Calculated properties

Crystal	Symmetry	System	Theory	Remark	Result	expt.
tetragonal manganese germanide (Mn9Ge)	P4/m	-	DFT-r2SCAN	-	volume 14.3 Å³ per atom	-
orthorhombic gadolinium aluminum oxide (GdAlO3)	Pnma	-	DFT-r2SCAN	-	formation energy -3.44 eV per atom	GdAlO3 (perovskite, Pnma): formation enthalpy -1785 kJ/mol, or -3.7001 eV/atom (298 K)
(001)-oriented triclinic PbBi5O19N4F surface	P1	-	band alignment in G0W0 (on r²SCAN's bands)	from the mean of two unlike faces	ionisation energy by G0W0 9.17 eV; electron affinity by G0W0 6.44 eV	-
triclinic gallium aluminum telluride (GaAlTe2)	P-1	-	r²SCAN+rVV10	-	density 4.71 g/cm³; energy above competing phases -5 meV/atom; cohesive energy 3.39 eV/atom	-
Mg2V2O7	P-1	-	DFT-r2SCAN	-	density 3.28 g/cm³; energy above competing phases 9 meV/atom; cohesive energy 5.74 eV/atom	density 3.1 g/cm³ (triclinic)
wülfingite (ZnO2H2)	-	-	DFT-r2SCAN	-	formation energy -1.28 eV per atom	formation enthalpy -641.9 kJ/mol (single crystal, 298 K)
tetragonal cadmium telluride (CdTe)	P4/nmm	-	r²SCAN+rVV10	-	bulk modulus 22 GPa	CdTe (zincblende, F-43m): bulk modulus 42 GPa
orthorhombic AcAsS	Pnma	-	DFT-r2SCAN	-	energy of the cheapest swap of two unlike atoms 4.35 eV	-
triclinic magnesium tantalum oxide (Mg4Ta2O9)	P1	-	DFT-r2SCAN	-	density 5.98 g/cm³; cohesive energy 6.28 eV/atom	-
monoclinic calcium titanium oxide (CaTi8O6)	P2/m	-	DFT-r2SCAN	-	bulk modulus 158 GPa	-
Zr2MoSi4As2	I4/mmm	-	DFT-r2SCAN	-	formation energy -0.57 eV per atom	-
tetragonal rhodium iridium silicide (RhIr3Si2)	P-4m2	-	DFT-r2SCAN	-	formation energy -0.59 eV per atom	-
orthorhombic lanthanum scandium oxide (LaSc3O5)	Cmcm	-	DFT-r2SCAN	-	volume 12.4 Å³ per atom	-
HfCo2	P63/mmc	(11-21) surface	DFT-r2SCAN	-	surface energy 2.53 J/m²	-
tetragonal barium gold oxide (Ba3AuO4)	I4/mmm	(112) surface plane	r²SCAN+rVV10	-	ionization potential 2.67 eV	-
cubic aluminum phosphide (AlP)	Pm-3n	-	DFT-HSE06	-	volume 25.4 Å³ per atom	-
BaSrCuScO3Te	P4/nmm	-	HSE06+D3	-	volume 17.2 Å³ per atom	-
Hf3Mo2Si4	P212121	(101) surface	DFT-r2SCAN	-	surface energy 2.11 J/m²	-
pyrochlore Hf2Y2O7	-	-	G0W0 from r²SCAN	-	least direct gap by G0W0 from r2SCAN 5.40 eV; excess of the least direct gap over the band gap by G0W0 from r2SCAN 0.00 eV	-
Mg10AlSi8AsP20	I-4	-	DFT-r2SCAN	-	shear modulus 36 GPa; Young's modulus 94 GPa	-
tetragonal lithium iron oxide (Li2FeO2)	P42/nmc	-	r²SCAN+U	-	formation energy -1.75 eV per atom	-
tetragonal CdCuLiSiSe4	I-4	-	DFT-HSE06	-	theoretical least direct gap 2.45 eV; theoretical band gap with spin-orbit coupling 2.36 eV	-
Hf5Pb2B8	P-6m2	-	DFT-r2SCAN	-	mean surface energy of the equilibrium shape 0.39 J/m²; share of the equilibrium shape on its main form of face 89 %; flatness of the equilibrium shape 14.75; elongation of the equilibrium shape 1; sphericity of the equilibrium shape 0.35	-
triclinic Nb4O11	P1	-	DFT-r2SCAN	-	bulk modulus 79 GPa	-